Calculated properties

Crystal; Space group; Theory; Total magnetic moment per atom [Bohr magnetons per atom]
RuZrSrBaO6; Pmmm; DFT-PBE; 0.20